Relaxed structures from a DFT study of interstitial Cl near the interface of Si4O5N2 on Si(001)

They can include metastable forms and reference structures, such as a clean host or a free molecule. Learned potentials proposed many of the starting structures, and made any amorphous part.

A periodic cell (ClH6N22O54Si154, charge -1), relaxed in r2SCAN:
237
Lattice="11.5491 0 0 0 11.5491 0 -0.5436 -0.5228 28.8671" pbc="T T T"
O 10.93 7.153 0.114
O 0.35 11.404 0.318
O 3.256 11.423 0.354
Si 9.196 3.754 0.473
Si 10.256 11.41 0.541
Si 4.915 11.508 0.58
Si 9.465 7.365 0.928
Si 5.136 8.008 0.937
Si 4.585 3.583 0.983
Si 2.188 3.657 1.019
Si 2.003 7.599 1.096
O 6.043 6.695 1.23
Si 1.795 11.419 1.151
O 3.63 7.594 1.278
Si 9.468 1.763 1.834
Si 9.512 9.508 1.928
Si 5.402 1.726 2.101
Si 5.529 5.404 2.154
Si 9.297 5.442 2.175
Si 1.635 5.584 2.224
Si 5.497 9.822 2.215
Si 1.713 1.825 2.368
Si 1.673 9.489 2.407
Si 7.492 1.697 3.278
Si 7.546 9.553 3.342
Si 11.223 1.827 3.481
Si 7.415 5.463 3.548
Si 11.242 5.541 3.515
Si 3.614 5.644 3.55
Si 11.227 9.472 3.565
Si 3.646 1.714 3.669
Si 3.649 9.524 3.659
Si 7.459 7.545 4.723
Si 7.498 3.546 4.844
Si 7.514 11.405 4.784
Si 11.248 11.436 4.849
Si 3.665 3.707 4.914
Si 11.299 3.676 4.922
Si 3.64 7.548 4.922
Si 11.262 7.503 4.854
Si 3.599 11.389 5.024
Si 1.711 3.684 6.241
Si 5.594 3.653 6.245
Si 1.666 7.542 6.208
Si 5.597 7.546 6.205
Si 9.34 7.535 6.19
Si 1.621 11.415 6.239
Si 5.605 11.386 6.214
Si 9.371 11.42 6.232
Si 9.383 3.654 6.265
Si 5.582 1.733 7.595
Si 9.406 1.749 7.636
Si 1.691 1.765 7.602
Si 1.701 5.626 7.588
Si 5.607 5.615 7.571
Si 9.373 5.621 7.581
Si 1.651 9.478 7.553
Si 5.583 9.467 7.574
Si 9.379 9.472 7.559
Si 3.64 1.734 8.923
Si 3.656 5.628 8.927
Si 11.32 5.629 8.946
Si 3.605 9.486 8.876
Si 11.311 9.488 8.928
Si 7.478 1.744 8.974
Si 11.344 1.753 8.975
Si 7.487 5.628 8.977
Si 7.486 9.485 8.952
Si 3.627 -0.179 10.292
Si 11.352 -0.169 10.34
Si 3.656 3.665 10.259
Si 7.484 3.675 10.292
Si 11.349 3.683 10.298
Si 3.627 7.594 10.265
Si 7.495 7.577 10.31
Si 11.347 7.586 10.289
Si 7.485 -0.165 10.353
Si 9.412 3.64 11.619
Si 1.748 3.653 11.637
Si 5.564 3.683 11.638
Si 9.438 7.608 11.644
Si 5.547 7.663 11.626
Si 1.744 -0.176 11.704
Si 5.528 -0.162 11.681
Si 9.43 -0.152 11.699
Si 1.721 7.564 11.669
Si 9.463 5.611 12.843
Si 5.513 5.695 12.851
Si 5.542 1.759 13.027
Si 1.741 5.584 12.962
Si 1.734 1.757 13.065
Si 9.428 1.765 13.065
Si 1.788 9.466 13.098
Si 5.594 9.526 13.126
Si 9.433 9.499 13.088
Si 7.497 5.78 14.037
Si -0.226 5.441 14.244
Si 3.679 5.675 14.312
Si -0.192 1.718 14.443
Si 7.467 1.729 14.385
Si 3.66 1.818 14.447
Si -0.168 9.435 14.415
Si 3.699 9.467 14.542
Si 7.544 9.636 14.522
Si 7.318 3.865 15.281
Si -0.127 7.368 15.518
Si 7.522 7.556 15.584
Si -0.181 -0.214 15.825
Si 3.74 -0.091 15.827
Si -0.263 3.623 15.832
Si 3.608 3.815 15.753
Si 3.732 7.476 15.871
Si 7.636 -0.002 16.064
Si 9.069 3.868 16.729
Si 5.623 4.456 16.801
Si 9.486 7.091 16.757
Si 5.778 6.809 16.946
Si 1.685 6.89 16.919
Si 1.756 0.188 17.035
H 1.735 1.686 17.041
Si 1.701 4.381 17.064
Si 5.602 -0.024 17.305
N 9.281 5.437 17.388
Si 9.701 -0.01 17.506
O 8.319 2.767 17.764
O 1.395 7.89 18.199
O 5.397 10.123 18.197
O 6.058 3.973 18.345
N 5.681 1.363 18.42
N 9.794 7.634 18.392
O 1.991 3.703 18.538
O 6.285 6.997 18.5
O 9.524 10.237 18.455
O 10.241 1.13 18.593
Si 6.924 2.622 18.605
Si 9.712 6.006 18.922
Si 1.873 -0.047 19.366
O 11.155 5.438 19.404
Si 9.424 8.934 19.406
O 3.459 8.677 19.547
Si 4.467 9.954 19.544
N 3.594 -0.093 19.596
Si 1.848 8.388 19.663
Si 4.572 1.334 19.782
Si 7.154 7.083 19.872
N 1.072 1.486 19.964
Si 1.944 3.041 20.023
N 7.828 8.686 19.982
N 1.224 9.993 20.048
Si 10.898 1.315 20.091
O 7.437 2.371 20.109
N 8.49 5.926 20.093
N 3.51 2.533 20.552
O 1.403 7.097 20.625
O 7.605 -0.247 20.749
O 10.413 9.009 20.74
Si 0.467 5.715 20.764
O 5.464 9.737 20.798
O 1.334 4.303 20.946
H 6.16 6.862 20.921
O 10.656 -0.025 20.956
O 10.209 2.49 20.978
Si 7.074 9.796 21.033
Si 7.091 1.227 21.229
Si -0.057 10.163 21.192
N 5.408 1.178 21.325
Si 9.037 5.685 21.704
N 10.766 5.952 21.942
H 2.945 0.511 22.046
Si 3.91 1.614 22.057
O 8.681 4.192 22.225
Si 9.301 2.704 22.334
O 8.034 1.682 22.464
O 8.133 6.773 22.493
O 7.436 9.364 22.56
O 0.604 10.273 22.672
O 5.692 7.624 23.3
Si 7.297 7.912 23.276
O 3.972 2.045 23.611
H 1.159 4.694 23.605
Si 11.019 6.264 23.622
O 10.181 2.52 23.675
O 10.857 7.837 24.023
H 7.254 4.44 24.14
N 0.886 5.505 24.146
Si 1.063 10.848 24.154
O 2.558 -0.091 24.325
O 3.268 8.219 24.322
O 9.727 5.616 24.359
O 0.067 0.514 24.514
Si 4.755 7.644 24.625
Si 3.619 1.025 24.879
N 7.197 5.103 24.896
N 7.909 7.823 24.87
Si 10.578 1.647 24.989
O 4.665 6.128 25.205
Si 8.472 6.16 25.212
N 0.942 9.494 25.191
O 4.964 0.221 25.309
Si 10.966 8.76 25.369
O 9.855 9.917 25.52
O 9.284 0.923 25.639
Si 2.24 8.457 25.576
O 2.472 4.223 25.816
Si 1.405 5.437 25.797
N 5.428 8.69 25.81
Si 5.829 5.207 25.891
Si 7.116 8.856 26.009
N 7.321 10.562 26.003
O 3.101 1.905 26.103
O -0.323 2.602 26.11
O 1.832 6.981 26.086
N 5.276 3.67 26.26
Si 8.934 11.029 26.279
Si 5.955 -0.069 26.575
O 10.947 7.839 26.693
Si 3.601 3.377 26.763
N 8.93 6.116 26.849
O 2.993 9.2 26.793
N 0.076 5.155 26.929
O 6.585 1.314 27.124
O 6.353 5.985 27.243
Si 4.543 9.118 27.213
Si -0.253 3.533 27.436
Si 10.528 6.413 27.36
O 7.53 8.345 27.5
Si 5.966 2.75 27.582
Si 7.663 6.738 27.843
N 5.082 10.639 27.853
O 9.178 11.029 27.882
N 4.399 2.585 28.248
Cl 3.255 5.157 28.156
O 9.893 3.428 28.276
O 4.724 7.93 28.271
O 0.955 2.971 28.378
O 7.201 3.332 28.53
H 1.187 7.263 28.533

A periodic cell (ClH6N22O54Si154, charge -1), relaxed in r2SCAN:
237
Lattice="11.5491 0 0 0 11.5491 0 -0.5436 -0.5228 28.8671" pbc="T T T"
Si 4.582 0.301 0.021
O 10.919 7.184 0.171
O 0.255 11.496 0.301
Si 10.172 11.454 0.519
Si 5.086 2.671 0.635
Si 9.192 3.795 0.551
Si 4.518 7.661 0.586
Si 2.21 3.592 0.686
Si 9.475 7.436 1.001
Si 1.75 11.463 1
Si 2.257 7.793 1.141
O 5.431 4.208 1.432
O 5.657 6.959 1.507
Si 9.549 1.832 1.886
Si 9.517 9.595 1.948
Si 1.873 5.63 2.034
Si 5.497 10.685 2.132
Si 9.384 5.507 2.222
Si 1.923 1.875 2.269
Si 5.574 5.519 2.345
Si 1.778 9.636 2.411
Si 5.661 1.467 2.571
Si 7.487 9.754 3.238
Si 11.409 1.917 3.42
Si 11.441 5.62 3.403
Si 7.731 1.865 3.518
Si 11.301 9.566 3.53
Si 7.53 5.65 3.614
Si 3.635 5.698 3.621
Si 3.779 9.778 3.58
Si 3.717 1.879 3.771
Si 7.512 7.753 4.702
Si 7.64 -0.063 4.847
Si 11.359 -0.019 4.825
Si 11.368 7.582 4.791
Si 3.734 7.728 4.827
Si 7.613 3.745 4.944
Si 11.421 3.779 4.869
Si 3.696 3.83 5.022
Si 3.661 -0.023 5.083
Si 9.432 7.654 6.141
Si 5.693 -0.056 6.231
Si 1.762 7.667 6.158
Si 5.655 7.662 6.181
Si 9.502 -0.061 6.257
Si 1.681 -0.049 6.275
Si 1.748 3.782 6.301
Si 5.668 3.76 6.288
Si 9.524 3.79 6.281
Si 1.737 1.849 7.636
Si 5.648 1.825 7.619
Si 9.493 1.849 7.627
Si 5.661 5.734 7.573
Si 1.765 5.756 7.583
Si 9.463 5.753 7.577
Si 9.496 9.545 7.571
Si 1.715 9.555 7.567
Si 5.643 9.562 7.575
Si 3.697 1.811 8.937
Si 3.712 5.718 8.932
Si 3.668 9.559 8.885
Si 7.563 9.555 8.933
Si -0.153 1.834 9.004
Si 7.557 1.827 8.97
Si -0.158 5.749 8.957
Si 7.556 5.717 8.961
Si -0.158 9.548 8.964
Si 3.674 -0.11 10.299
Si 7.545 -0.097 10.341
Si 3.699 3.744 10.263
Si -0.152 3.778 10.299
Si 7.535 3.758 10.284
Si -0.142 7.662 10.333
Si 3.677 7.667 10.278
Si 7.552 7.653 10.306
Si -0.147 -0.099 10.358
Si 1.79 3.717 11.645
Si 5.61 3.745 11.635
Si 9.454 3.71 11.619
Si 5.601 7.717 11.628
Si 1.791 -0.12 11.717
Si 5.58 -0.11 11.674
Si 9.472 -0.1 11.705
Si 1.778 7.619 11.695
Si 9.478 7.666 11.657
Si 5.549 5.748 12.859
Si 9.49 5.667 12.856
Si 5.575 1.81 13.02
Si 1.776 5.635 12.982
Si 1.764 1.81 13.071
Si 9.456 1.82 13.061
Si 1.824 9.516 13.111
Si 9.461 9.548 13.097
Si 5.629 9.575 13.126
Si 7.525 5.813 14.055
Si -0.203 5.481 14.252
Si 3.712 5.71 14.326
Si -0.172 1.748 14.443
Si 7.491 1.763 14.384
Si 3.691 1.853 14.448
Si -0.14 9.465 14.415
Si 3.731 9.497 14.546
Si 7.567 9.662 14.527
Si 7.328 3.891 15.292
Si -0.121 7.404 15.532
Si 7.53 7.585 15.601
Si -0.184 -0.196 15.823
Si 3.744 -0.065 15.825
Si -0.258 3.648 15.828
Si 3.626 3.841 15.761
Si 3.741 7.508 15.888
Si 7.631 0.016 16.059
Si 9.074 3.879 16.74
Si 5.635 4.467 16.821
Si 9.489 7.11 16.771
Si 1.686 6.904 16.926
Si 1.753 0.196 17.031
Si 5.78 6.821 16.952
H 1.742 1.694 17.067
Si 1.701 4.4 17.053
Si 5.593 -0.028 17.307
N 9.293 5.45 17.392
Si 9.676 -0.027 17.494
O 8.324 2.782 17.785
O 1.36 7.853 18.234
O 5.383 10.12 18.207
N 5.667 1.359 18.42
O 6.064 3.966 18.365
N 9.768 7.641 18.416
O 1.959 3.721 18.533
O 6.272 6.994 18.511
O 9.455 10.237 18.466
O 10.23 1.11 18.571
Si 6.924 2.607 18.615
Si 9.699 6.01 18.933
Si 1.85 -0.058 19.36
O 11.134 5.447 19.437
Si 9.375 8.935 19.425
O 3.42 8.665 19.545
Si 4.436 9.938 19.541
N 3.571 -0.103 19.591
Si 1.812 8.37 19.69
Si 4.547 1.327 19.767
Si 7.132 7.048 19.886
N 1.047 1.48 19.951
Si 1.909 3.039 20.005
N 7.794 8.651 20.026
Si 10.875 1.303 20.066
O 7.431 2.29 20.11
N 8.469 5.891 20.093
N 1.195 9.986 20.058
N 3.478 2.532 20.521
O 1.354 7.094 20.676
O 7.548 -0.322 20.841
Si 0.433 5.694 20.809
O 10.37 9.011 20.755
O 5.403 9.696 20.813
O 10.162 2.477 20.931
H 6.132 6.811 20.927
O 10.633 -0.023 20.952
O 1.308 4.283 20.956
Si 7.005 9.721 21.09
Si 7.044 1.174 21.249
Si -0.094 10.158 21.191
N 5.36 1.18 21.331
Si 8.995 5.607 21.7
H 2.896 0.504 22.012
Si 3.843 1.623 22.02
N 10.716 5.856 21.994
O 8.624 4.118 22.214
Si 9.263 2.641 22.297
O 7.996 1.63 22.474
O 8.076 6.66 22.509
O 7.291 9.223 22.616
O 0.54 10.245 22.684
Si 7.216 7.755 23.309
O 5.636 7.353 23.36
O 3.809 2.085 23.576
O 10.196 2.405 23.593
H 0.877 4.33 23.714
Si 10.917 6.07 23.698
O 10.848 7.64 24.126
N 0.75 5.206 24.205
Si 1.045 10.774 24.163
O 2.564 -0.197 24.285
O 3.248 7.999 24.322
H 7.047 4.281 24.391
O 9.583 5.462 24.413
O 0.102 0.466 24.591
Si 4.714 7.399 24.694
Si 3.619 0.95 24.773
Si 10.527 1.568 24.945
N 7.834 7.66 24.898
O 5.066 0.26 25
N 7.098 4.856 25.221
N 0.933 9.389 25.16
O 4.606 5.906 25.345
Si 8.36 6.004 25.327
Si 10.953 8.663 25.397
O 9.235 0.812 25.548
Si 2.188 8.29 25.53
O 9.839 9.824 25.498
Si 1.255 5.287 25.848
N 5.381 8.478 25.852
N 7.286 10.443 25.894
O -0.487 2.62 26.038
O 1.669 6.835 25.973
Si 7.062 8.74 26.006
O 3.144 1.686 26.123
O 2.327 4.107 26.168
Si 5.709 5.04 26.211
Si 8.889 10.934 26.231
Si 5.943 -0.105 26.338
N 5.056 3.551 26.764
O 10.92 7.835 26.777
O 2.937 8.886 26.815
Si 3.363 3.096 26.948
N 8.863 6.112 26.941
O 6.591 1.25 26.964
N -0.047 5.122 26.98
Si 4.487 9.058 27.188
Si -0.491 3.512 27.389
Si 10.463 6.418 27.432
O 6.276 5.955 27.461
O 7.473 8.333 27.524
N 4.892 10.684 27.478
Si 6.03 2.525 27.826
O 9.089 11.003 27.844
Si 7.618 6.749 27.956
Cl 3.395 5.718 28.099
O 9.668 3.508 28.176
O 0.517 2.83 28.427
N 3.087 2.792 28.637
O 7.259 3.3 28.56
H 1.212 7.467 28.632
O 4.737 8.259 28.58
O 2.434 10.838 28.778

A periodic cell (ClH6N22O54Si154, charge +1), relaxed in HSE06:
237
Lattice="11.5491 0 0 0 11.5491 0 -0.5436 -0.5228 28.8671" pbc="T T T"
Cl 3.809 6.574 0.139
O 11.048 7.32 0.232
O 0.318 11.394 0.285
O 3.219 11.384 0.274
Si 10.231 11.454 0.506
Si 5.206 3.197 0.628
Si 2.19 3.53 0.624
Si 9.263 3.827 0.563
Si 4.865 11.393 0.554
Si 5.211 7.924 0.821
Si 1.198 7.517 0.9
Si 9.435 7.461 1.057
Si 1.772 11.372 1.086
O 5.803 4.486 1.396
O 6.35 6.956 1.448
Si 9.518 1.8 1.837
Si 1.731 5.506 2.021
Si 9.448 9.608 1.974
Si 5.422 1.528 2.112
Si 1.796 1.83 2.23
Si 5.263 9.707 2.196
Si 9.377 5.497 2.258
Si 1.585 9.401 2.291
Si 5.827 5.707 2.422
Si 7.531 1.699 3.261
Si 7.422 9.552 3.314
Si 11.313 1.873 3.423
Si 11.388 5.521 3.483
Si 3.663 5.711 3.461
Si 3.649 1.752 3.619
Si 11.202 9.5 3.567
Si 3.49 9.478 3.66
Si 7.632 5.58 3.793
Si 11.291 -0.068 4.816
Si 11.311 7.508 4.829
Si 7.52 7.661 4.845
Si 7.487 11.411 4.76
Si 7.529 3.536 4.865
Si 11.345 3.68 4.913
Si 3.691 3.759 4.85
Si 3.622 7.535 4.937
Si 3.553 11.41 4.968
Si 1.623 -0.107 6.245
Si 1.752 3.706 6.222
Si 5.599 3.675 6.223
Si 1.669 7.552 6.232
Si 5.594 7.566 6.221
Si 9.42 7.576 6.232
Si 5.57 11.392 6.174
Si 9.386 11.428 6.182
Si 9.422 3.642 6.263
Si 5.564 1.741 7.564
Si 9.423 1.738 7.623
Si 1.712 1.792 7.598
Si 1.708 5.63 7.594
Si 5.609 5.624 7.568
Si 9.39 5.622 7.572
Si 1.673 9.501 7.557
Si 5.577 9.494 7.57
Si 9.439 9.514 7.568
Si 3.649 1.744 8.927
Si 7.476 1.746 8.94
Si 3.663 5.635 8.929
Si 11.327 5.627 8.948
Si 3.616 9.504 8.887
Si 7.506 9.501 8.924
Si 11.346 9.514 8.948
Si 11.358 1.758 8.967
Si 7.497 5.632 8.963
Si 3.636 -0.165 10.301
Si 7.492 -0.156 10.336
Si 3.659 3.673 10.262
Si 7.484 3.673 10.272
Si 11.35 3.683 10.298
Si -0.192 7.591 10.282
Si 3.634 7.6 10.262
Si 7.504 7.588 10.286
Si -0.172 -0.15 10.354
Si 9.408 3.638 11.611
Si 1.75 3.654 11.638
Si 5.571 3.684 11.632
Si 9.441 7.612 11.628
Si 5.559 7.666 11.613
Si 1.758 -0.167 11.719
Si 5.542 -0.159 11.678
Si 9.435 -0.145 11.688
Si 1.728 7.562 11.664
Si 9.463 5.614 12.83
Si 5.518 5.697 12.841
Si 5.547 1.763 13.024
Si 1.742 5.587 12.961
Si 1.739 1.763 13.074
Si 9.427 1.766 13.06
Si 1.795 9.459 13.093
Si 5.599 9.522 13.119
Si 9.433 9.499 13.073
Si 7.498 5.778 14.029
Si -0.23 5.442 14.239
Si 3.683 5.673 14.306
Si -0.195 1.714 14.44
Si 7.468 1.728 14.383
Si 3.665 1.817 14.448
Si -0.167 9.423 14.397
Si 3.703 9.455 14.536
Si 7.545 9.627 14.514
Si 7.321 3.866 15.278
Si -0.132 7.365 15.521
Si 7.522 7.544 15.58
Si 3.608 3.814 15.746
Si -0.189 -0.232 15.805
Si 3.729 -0.102 15.819
Si -0.272 3.623 15.822
Si 3.733 7.466 15.87
Si 7.619 -0.013 16.052
Si 9.065 3.866 16.735
Si 5.622 4.447 16.795
Si 9.48 7.081 16.765
Si 5.782 6.796 16.947
Si 1.682 6.883 16.919
Si 1.742 0.182 17.021
H 1.722 1.681 17.018
Si 1.694 4.38 17.049
Si 5.58 -0.041 17.305
N 9.293 5.43 17.406
Si 9.68 -0.042 17.472
O 8.304 2.755 17.753
O 1.388 7.847 18.224
O 5.372 10.117 18.208
O 6.045 3.947 18.334
N 5.656 1.347 18.411
N 9.765 7.636 18.401
O 10.246 1.102 18.535
O 1.963 3.717 18.532
O 6.294 6.977 18.501
O 9.47 10.231 18.451
Si 6.908 2.596 18.589
Si 9.708 6.013 18.937
Si 1.855 -0.052 19.357
Si 9.393 8.938 19.414
O 11.138 5.458 19.455
Si 4.439 9.946 19.549
N 3.571 -0.098 19.601
O 3.43 8.673 19.558
Si 1.826 8.376 19.68
Si 4.548 1.327 19.767
N 1.057 1.488 19.938
Si 7.149 7.064 19.877
Si 10.883 1.31 20.03
Si 1.924 3.043 20.007
N 7.81 8.666 20.016
O 7.419 2.307 20.087
N 8.496 5.926 20.116
N 1.209 9.991 20.065
N 3.489 2.534 20.537
O 1.378 7.104 20.671
O 10.387 9.029 20.747
O 7.564 -0.303 20.83
Si 0.463 5.711 20.801
O 5.42 9.71 20.811
O 10.642 -0.007 20.927
O 10.159 2.486 20.884
H 6.158 6.835 20.932
O 1.329 4.298 20.957
Si 7.022 9.742 21.069
Si 7.053 1.191 21.224
Si -0.083 10.184 21.186
N 5.372 1.177 21.32
Si 9.037 5.644 21.712
Si 3.88 1.631 22.032
N 10.767 5.899 22.017
H 2.903 0.539 22.059
Si 9.273 2.662 22.247
O 8.674 4.156 22.22
O 7.999 1.669 22.445
O 8.117 6.672 22.557
O 7.325 9.254 22.6
O 0.533 10.329 22.7
Si 7.252 7.798 23.299
O 5.667 7.409 23.373
O 10.206 2.421 23.54
O 3.945 2.073 23.603
H 1.181 4.621 23.715
Si 10.988 6.167 23.7
O 10.883 7.736 24.137
Si 1.044 10.879 24.163
O 2.553 -0.08 24.327
N 0.864 5.407 24.267
H 7.115 4.389 24.365
O 3.276 8.121 24.375
O 9.685 5.541 24.455
O 0.11 0.558 24.641
Si 4.76 7.549 24.698
Si 3.623 1.031 24.841
Si 10.519 1.66 24.92
N 7.88 7.736 24.9
N 7.156 4.967 25.192
N 0.959 9.501 25.191
O 4.963 0.24 25.285
Si 8.434 6.094 25.31
O 4.662 6.097 25.443
Si 10.983 8.766 25.387
O 9.852 9.906 25.491
O 9.25 0.907 25.574
Si 2.248 8.463 25.593
N 5.447 8.693 25.78
Si 1.359 5.493 25.905
O 10.968 2.792 25.978
Si 7.134 8.839 25.994
N 7.32 10.547 25.974
O 3.115 1.903 26.107
Si 5.785 5.173 26.186
O 1.779 7.023 26.156
Si 8.931 11.026 26.24
O 2.481 4.404 26.294
Si 5.97 -0.062 26.529
N 5.117 3.699 26.749
O 10.937 7.939 26.783
O 3.029 9.14 26.833
Si 3.43 3.268 26.944
O 6.606 1.329 27.043
N 0.043 5.23 27.014
N 8.946 6.159 26.951
Si 4.595 9.158 27.175
Si -0.415 3.596 27.356
Si 10.531 6.505 27.391
O 6.381 5.988 27.479
O 7.566 8.38 27.499
O 9.163 -0.491 27.847
Si 6.119 2.686 27.777
N 5.07 10.691 27.817
Si 7.704 6.81 27.935
O 0.695 2.793 28.193
O 4.987 8.073 28.286
O 7.437 3.369 28.428
O 9.902 3.651 28.377
H 1.164 7.322 28.435
N 3.177 2.989 28.666

A periodic cell (ClH6N22O54Si154, charge +1), relaxed in HSE06:
237
Lattice="11.5491 0 0 0 11.5491 0 -0.5436 -0.5228 28.8671" pbc="T T T"
O 11.107 7.315 0.231
O 0.324 11.387 0.301
O 3.206 11.395 0.279
Si 5.16 7.497 0.49
Si 10.239 11.455 0.523
Si 2.215 3.517 0.617
Si 9.33 3.832 0.573
Si 4.852 11.396 0.567
Si 5.231 3.454 0.8
Si 1.236 7.565 0.954
O 6.272 6.547 1.138
Si 9.484 7.458 1.052
Si 1.771 11.377 1.109
O 4.468 8.242 1.72
Si 9.524 1.798 1.85
Si 1.753 5.508 1.988
Si 9.44 9.602 1.974
Si 5.445 1.59 2.096
Si 1.804 1.837 2.242
Si 5.715 5.324 2.168
Si 5.164 9.696 2.229
Si 9.407 5.492 2.251
Si 1.581 9.442 2.368
Si 7.536 1.674 3.271
Si 7.372 9.495 3.268
Si 11.318 1.883 3.432
Si 3.686 5.684 3.401
Si 11.412 5.54 3.475
Si 3.667 1.768 3.621
Si 7.52 5.466 3.623
Si 11.175 9.523 3.586
Si 3.458 9.595 3.787
Si 7.454 7.559 4.74
Si 7.458 11.361 4.734
Si 11.267 -0.051 4.834
Si 3.68 3.769 4.841
Si 11.305 7.516 4.823
Si 7.527 3.513 4.854
Si 11.35 3.697 4.909
Si 3.633 7.539 4.886
Si 3.527 -0.049 5.058
Si 1.748 3.712 6.227
Si 5.593 3.672 6.211
Si 1.68 7.543 6.204
Si 5.581 7.545 6.194
Si 9.368 7.525 6.161
Si 5.571 11.399 6.192
Si 9.35 11.415 6.174
Si 1.581 -0.076 6.287
Si 9.419 3.646 6.25
Si 1.671 9.492 7.541
Si 9.405 9.474 7.52
Si 9.4 1.736 7.609
Si 1.686 1.816 7.627
Si 5.564 1.75 7.571
Si 1.702 5.637 7.59
Si 5.602 5.617 7.56
Si 9.377 5.617 7.562
Si 5.571 9.476 7.552
Si 3.641 1.746 8.927
Si 7.47 1.756 8.946
Si 3.657 5.632 8.925
Si 11.316 5.629 8.939
Si 3.611 9.496 8.876
Si 7.495 9.49 8.91
Si 11.323 9.49 8.91
Si 11.326 1.766 8.973
Si 7.488 5.63 8.958
Si -0.191 -0.167 10.326
Si 3.631 -0.172 10.291
Si 7.485 -0.161 10.323
Si 3.652 3.673 10.262
Si 7.478 3.679 10.278
Si 11.33 3.69 10.3
Si 3.629 7.597 10.257
Si 7.497 7.586 10.282
Si 11.346 7.589 10.275
Si 9.397 3.646 11.62
Si 1.738 3.653 11.632
Si 5.563 3.686 11.634
Si 9.433 7.612 11.626
Si 5.553 7.666 11.611
Si 1.744 -0.176 11.699
Si 5.536 -0.162 11.67
Si 9.427 -0.15 11.678
Si 1.72 7.562 11.656
Si 9.456 5.62 12.837
Si 5.513 5.699 12.842
Si 5.542 1.76 13.02
Si 1.734 5.586 12.956
Si 1.729 1.756 13.061
Si 9.422 1.763 13.055
Si 1.788 9.459 13.086
Si 5.595 9.523 13.116
Si 9.427 9.499 13.071
Si 7.492 5.782 14.034
Si -0.234 5.445 14.24
Si 3.676 5.674 14.302
Si -0.2 1.713 14.437
Si 7.464 1.726 14.38
Si 3.657 1.814 14.439
Si -0.171 9.425 14.395
Si 3.698 9.457 14.531
Si 7.54 9.628 14.514
Si 7.319 3.866 15.277
Si -0.134 7.368 15.522
Si 7.519 7.548 15.584
Si 3.604 3.814 15.74
Si -0.19 -0.231 15.804
Si 3.728 -0.1 15.817
Si -0.274 3.623 15.822
Si 3.731 7.468 15.866
Si 7.617 -0.012 16.053
Si 9.062 3.867 16.736
Si 5.618 4.449 16.791
Si 9.479 7.084 16.767
Si 5.779 6.799 16.949
Si 1.683 6.885 16.918
Si 1.742 0.183 17.021
H 1.72 1.683 17.02
Si 1.695 4.38 17.049
Si 5.579 -0.036 17.308
N 9.289 5.432 17.406
Si 9.683 -0.041 17.476
O 8.303 2.757 17.757
O 1.396 7.854 18.222
O 5.373 10.122 18.212
O 6.041 3.95 18.332
N 5.656 1.349 18.418
N 9.769 7.637 18.405
O 10.25 1.097 18.544
O 1.971 3.717 18.532
O 6.291 6.983 18.504
O 9.477 10.231 18.453
Si 6.906 2.602 18.591
Si 9.706 6.012 18.936
Si 1.86 -0.05 19.358
O 11.139 5.456 19.45
Si 9.402 8.94 19.418
N 3.574 -0.096 19.611
O 3.438 8.675 19.565
Si 4.445 9.95 19.555
Si 1.833 8.379 19.679
Si 4.551 1.33 19.777
N 1.062 1.49 19.939
Si 7.149 7.071 19.878
Si 10.89 1.308 20.036
Si 1.928 3.046 20.008
N 7.817 8.671 20.019
O 7.413 2.322 20.094
N 8.493 5.928 20.116
N 1.215 9.993 20.067
N 3.493 2.538 20.546
O 1.383 7.105 20.665
O 7.569 -0.291 20.825
Si 0.466 5.715 20.794
O 10.395 9.036 20.754
O 5.431 9.715 20.816
O 10.661 -0.003 20.948
O 10.16 2.488 20.879
H 6.162 6.844 20.936
O 1.328 4.3 20.954
Si 7.033 9.753 21.069
Si 7.055 1.2 21.227
Si -0.068 10.184 21.197
N 5.375 1.179 21.331
Si 9.04 5.652 21.71
Si 3.885 1.64 22.046
N 10.767 5.917 22.004
H 2.9 0.555 22.076
Si 9.28 2.665 22.246
O 8.688 4.162 22.226
O 8.003 1.678 22.448
O 8.129 6.686 22.559
O 7.35 9.275 22.602
O 0.565 10.316 22.711
Si 7.278 7.821 23.304
O 5.693 7.44 23.383
O 10.223 2.41 23.53
O 3.959 2.073 23.621
H 1.097 4.546 23.678
Si 11 6.178 23.685
O 10.919 7.742 24.146
N 0.86 5.367 24.218
Si 1.085 10.87 24.173
O 2.597 -0.095 24.35
H 7.17 4.379 24.361
O 9.697 5.557 24.442
O 3.317 8.154 24.389
O 0.141 0.55 24.633
Si 4.79 7.557 24.71
Si 3.663 1.026 24.862
Si 10.546 1.649 24.908
N 7.904 7.758 24.906
N 7.182 4.972 25.178
N 0.997 9.503 25.219
O 5.026 0.275 25.306
Si 8.455 6.108 25.307
O 4.676 6.084 25.415
Si 11.016 8.767 25.405
O 9.873 9.9 25.522
O 9.275 0.904 25.57
Si 2.274 8.44 25.605
Si 1.37 5.441 25.846
N 5.477 8.669 25.828
O 11.003 2.785 25.958
Si 7.164 8.863 26.012
N 7.33 10.581 26.023
O 1.771 6.98 26.066
O 3.16 1.863 26.15
O 2.475 4.317 26.204
Si 5.805 5.169 26.161
Si 8.954 11.033 26.259
Si 5.973 -0.03 26.598
N 5.138 3.711 26.781
O 10.983 7.929 26.794
N 8.987 6.155 26.947
O 3.059 9.008 26.903
Si 3.449 3.249 26.958
N 0.083 5.209 27.001
Si 4.627 9.132 27.222
O 6.514 1.35 27.252
Si -0.363 3.571 27.342
O 6.409 6.045 27.418
Si 10.578 6.489 27.388
O 7.636 8.398 27.503
N 5.049 10.684 27.829
O 9.186 -0.46 27.862
Si 6.124 2.788 27.907
Si 7.752 6.823 27.923
O 0.761 2.764 28.156
O 7.497 3.448 28.446
O 9.966 3.608 28.375
Cl 3.255 5.878 28.411
O 5.104 8.142 28.412
H 1.266 7.401 28.52
N 3.217 2.99 28.695
